First-principles data

rev-vdW-DF2 run on AsF5 [P63/mmc, #194] finished: density = 3.11 g/cm³, decomposition energy ΔE_d (compound minus competing phases) = -291 meV atom⁻¹
DFT-r2SCAN run on NaPtGa2 [R-3m, #166] finished: atomic volume = 19 A^3/atom
DFT-r2SCAN run on Be3B2O3N2 [R3m] finished: elastic shear modulus = 233 GPa, E = 549 GPa
DFT-r2SCAN run on Na3ScIn2S6 [C2/m] finished: E_form = -1.4 eV atom⁻¹
r2SCAN+U run on Ca4Cr3VO16 [C222, #21] finished: atomic volume = 14 A^3/atom
DFT-r2SCAN run on (100) ordered ZnSn0.5Si0.5P2 surface [I-4, #82] finished: surface energy σ = 1.0 J/m²
DFT-r2SCAN run on Zr2SiAsSe2 [P21/m, #11] finished: net magnetic moment μ = 0.0 Bohr magnetons per atom
DFT-r2SCAN run on (210) CaFe4Pt2 surface [P42/mnm, #136] finished: surface energy σ = 1.6 J/m²
r2SCAN+rVV10 run on příbramite (CuSbSe2) [Pnma] finished: calculated minimum vertical gap between the valence and conduction bands = 0.78 eV, calculated SOC-corrected band gap = 0.66 eV [experimental value: optical gap = 1.05 eV (orthorhombic, single crystal, solvothermally grown)]
DFT-r2SCAN run on NaLiTlMgSbSe4 [R3m, #160] finished: density = 4.99 g/cm³, decomposition energy ΔE_d (compound minus competing phases) = 39 meV atom⁻¹, cohesion energy = 3.06 eV atom⁻¹
DFT-r2SCAN run on (11-20) LiIrCuZn3 surface [P3m1, #156] finished: surface energy σ = 1.3 J/m²
r2SCAN+rVV10 run on TbMgRhIn3 [Pmma, #51] finished: bulk modulus B_0 = 85 GPa
the RPA on two polymorphs (on r2SCAN's orbitals) run on TaNbC2 [I41/amd] finished: energy above the other polymorph in the random phase approximation = 20 meV atom⁻¹
DFT-HSE06 run on IrVO4 [P21/c, #14] finished: calculated minimum vertical gap between the valence and conduction bands = 1.30 eV, density = 8.38 g/cm³, decomposition energy ΔE_d (compound minus competing phases) = 21 meV atom⁻¹
DFT-r2SCAN run on Ga11ZrO18 [Cm, #8] finished: elastic shear modulus = 64 GPa, E = 171 GPa
r2SCAN+rVV10 run on ordered In0.5Ga0.5Te [Pbca, #61] finished: density = 5.55 g/cm³, decomposition energy ΔE_d (compound minus competing phases) = 11 meV atom⁻¹, cohesion energy = 3.09 eV atom⁻¹
r2SCAN+rVV10 run on K2Ba2Te3 [P213, #198] finished: elastic shear modulus = 16 GPa, E = 40 GPa
r2SCANh run on PdSn5Ge12O36 [C2, #5] finished: calculated SOC-corrected band gap = 3.00 eV, density = 5.07 g/cm³, decomposition energy ΔE_d (compound minus competing phases) = 91 meV atom⁻¹
G₀W₀@r2SCAN run on HgBeO2 [P21, #4] finished: calculated E_g (G0W0) = 2.65 eV
r2SCAN+U run on Li2Ni31O32 [R-3m] finished: E_form = -1.2 eV atom⁻¹
r2SCAN+rVV10 run on 2H-CoO2H finished: net magnetic moment μ = 0.0 Bohr magnetons per atom
DFT-r2SCAN run on ScInF4 [Cmcm, #63] finished: E_form = -3.4 eV atom⁻¹
r2SCAN+rVV10 run on Ho2O2Te [I4/mmm] finished: bulk modulus B_0 = 94 GPa
DFT-r2SCAN run on CdZnGe2O6 [R-3] finished: density = 6.57 g/cm³, decomposition energy ΔE_d (compound minus competing phases) = 20 meV atom⁻¹, cohesion energy = 4.42 eV atom⁻¹